First-principles data

Task: estimate the WC result for an ultrathin sheet of TaWSe$_{4}$.
Answer: calculated bandgap 0.00 eV

Q: What does PET-OMat-S (machine-learned potential) give for PtPd$_{5}$Si$_{3}$ [Amm2]?
A: The E$_{form}$ is -0.70 eV per atom.